With DFT-r2SCAN, we obtain for Ta2Pd9Zn [P4/mmm, No. 123] a B_0 of 202 GPa.